First-principles data

triclinic BaSi7P10 [P1, no. 1] / DFT-r2SCAN (remark: signs depend on the cell's orientation) / piezoelectric constant e11: 0.10 C m⁻² / piezoelectric constant e12: 0.10 C m⁻² / piezoelectric constant e13: -0.11 C m⁻² / piezoelectric constant e14: -0.04 C m⁻² / piezoelectric constant e15: 0.14 C m⁻² / piezoelectric constant e16: -0.01 C m⁻²
Zn2GeSiP4 [I-4] / DFT-r2SCAN (remark: signs depend on the cell's orientation) / piezoelectric constant e14: -0.03 C m⁻² / piezoelectric constant e15: 0.02 C m⁻² / piezoelectric constant e31: -0.01 C m⁻² / piezoelectric constant e36: -0.08 C m⁻²
rhombohedral SnCu4P10 [R3m, no. 160] / DFT-r2SCAN (remark: signs depend on the cell's orientation) / piezoelectric constant e15: 0.09 C m⁻² / piezoelectric constant e22: -0.13 C m⁻² / piezoelectric constant e31: 0.31 C m⁻² / piezoelectric constant e33: 0.14 C m⁻²
Ba(AsF6)2 [P1] / r2SCAN+rVV10 and r2SCAN (remark: signs depend on the cell's orientation) / piezoelectric constant e21: -0.06 C m⁻² / piezoelectric constant e22: 0.13 C m⁻² / piezoelectric constant e23: 0.00 C m⁻² / piezoelectric constant e24: 0.01 C m⁻² / piezoelectric constant e25: -0.02 C m⁻² / piezoelectric constant e26: 0.00 C m⁻²
triclinic SrInBF6 [P1, no. 1] / r2SCAN+rVV10 and r2SCAN (remark: signs depend on the cell's orientation) / piezoelectric constant e21: 0.03 C m⁻² / piezoelectric constant e22: 0.07 C m⁻² / piezoelectric constant e23: 0.11 C m⁻² / piezoelectric constant e24: 0.14 C m⁻² / piezoelectric constant e25: -0.12 C m⁻² / piezoelectric constant e26: 0.16 C m⁻²
hexagonal Ga9Tl3O2S13 [P-6, no. 174] / DFT-r2SCAN (remark: signs depend on the cell's orientation) / piezoelectric constant e11: -0.66 C m⁻² / piezoelectric constant e22: -0.17 C m⁻²
Cu5Sc5O13 [P1] / PBEsol+U (remark: signs depend on the cell's orientation) / piezoelectric constant e31: 0.24 C m⁻² / piezoelectric constant e32: 1.14 C m⁻² / piezoelectric constant e33: 1.04 C m⁻² / piezoelectric constant e34: -0.78 C m⁻² / piezoelectric constant e35: 0.49 C m⁻² / piezoelectric constant e36: 0.06 C m⁻²
AgScV2O7 [C2] / DFT-r2SCAN (remark: signs depend on the cell's orientation) / piezoelectric constant e34: 0.13 C m⁻² / piezoelectric constant e36: -0.11 C m⁻²
orthorhombic NbTaMgO6 [P21212, no. 18] / DFT-r2SCAN (remark: signs depend on the cell's orientation) / piezoelectric constant e14: -0.04 C m⁻² / piezoelectric constant e25: 0.01 C m⁻² / piezoelectric constant e36: 0.03 C m⁻²
ReTeS [F-43m] / DFT-r2SCAN (remark: signs depend on the cell's orientation) / piezoelectric constant e14: -0.07 C m⁻²
CaInAlF6 [P312] / DFT-r2SCAN (remark: signs depend on the cell's orientation) / piezoelectric constant e14: 0.02 C m⁻² / piezoelectric constant e22: -0.68 C m⁻²
hexagonal LiMnO4·3H2O [P63mc, no. 186] / r2SCAN+rVV10 and r2SCAN (remark: signs depend on the cell's orientation) / piezoelectric constant e15: -0.06 C m⁻² / piezoelectric constant e31: 0.03 C m⁻² / piezoelectric constant e33: 0.04 C m⁻²
rhombohedral AlZnPS [R3m, no. 160] / DFT-r2SCAN (remark: signs depend on the cell's orientation) / piezoelectric constant e15: 0.01 C m⁻² / piezoelectric constant e22: -0.01 C m⁻² / piezoelectric constant e31: 0.07 C m⁻² / piezoelectric constant e33: 0.22 C m⁻²
monoclinic KH4C2PO6 [P21, no. 4] / DFT-r2SCAN (remark: signs depend on the cell's orientation) / piezoelectric constant e14: 0.03 C m⁻² / piezoelectric constant e16: -0.01 C m⁻² / piezoelectric constant e21: 0.07 C m⁻² / piezoelectric constant e22: 0.60 C m⁻² / piezoelectric constant e23: 0.08 C m⁻² / piezoelectric constant e25: -0.01 C m⁻²
rhombohedral TiAl2MnO6 [R3, no. 146] / r2SCAN+U and HSE06 (remark: signs depend on the cell's orientation) / piezoelectric constant e11: -0.67 C m⁻² / piezoelectric constant e14: 0.31 C m⁻² / piezoelectric constant e15: -0.18 C m⁻² / piezoelectric constant e22: -0.09 C m⁻² / piezoelectric constant e31: 0.26 C m⁻² / piezoelectric constant e33: 1.11 C m⁻²
triclinic BaBS3 [P1, no. 1] / r2SCAN+rVV10 and r2SCAN (remark: signs depend on the cell's orientation) / piezoelectric constant e21: 0.04 C m⁻² / piezoelectric constant e22: -0.04 C m⁻² / piezoelectric constant e23: -0.01 C m⁻² / piezoelectric constant e24: 0.07 C m⁻² / piezoelectric constant e25: -0.36 C m⁻² / piezoelectric constant e26: -0.02 C m⁻²